Computed values

[GGA-PBEsol] tetragonal TiMnRh2 (P4/mmm) (remark: not the ground state): mean Fermi velocity = 3.451 10⁵ m/s, largest spin moment on one atom = 3.410 μB, magnetocrystalline anisotropy (positive for an easy axis) = 0.009 meV/atom, magnetocrystalline anisotropy per volume (positive for an easy axis) = 0.102 MJ/m³, orbital moment of the most magnetic element = 0.022 μB
[PBEsol+DMFT] tetragonal NbCrN (P4/nmm), -0.8% biaxial strain in the (100) plane: computed band gap = 0.00 eV
[HSEsol] orthorhombic Nb4Ru4CN3 (Pmm2): computed band gap = 0.00 eV
[MACE-MPA-0 (machine-learned potential)] Au8Ba2Bi3As (Pm) (remark: doubtful: it relaxed to a cell whose proportions differ from the given one's by over 8%): lowest optical phonon at the zone centre (negative if imaginary) = 15.07 cm⁻¹